Computed values

Calculations on a surface Co atom (bonded to H and 9 Co, and to O of the adsorbate; 0.1 Å above the adsorbate-free surface's top heavy atom) beside the adsorbed product of the step OMe* → H2C=O* + H* (earlier: OMe is adsorbed alone) on bare Co(0001) surface (adsorbed at an areal density of 1.19/nm²) with r2SCAN+rVV10 (remark: the product may have lower forms) yield a Co-H bond distance of 1.79 Å, a shortest Co-Co bond distance of 2.44 Å, a longest Co–Co bond of 2.57 Å and a Co–O bond length to the adsorbate of 2.05 Å.